Task: estimate the HSE06 result for IrV7 (I4/mmm).
Answer: formation energy -0.35 eV atom⁻¹

Task: estimate the HSE06 result for AlFe2Mn (Fm-3m) (in the unit cell of MnFe2Ga).
Answer: N(E) within ~0.2 eV of E_F 0.623 states/eV per atom, electron spin polarization in an energy window around E_F -63.89 % and maximum atom-resolved spin moment 4.012 Bohr magnetons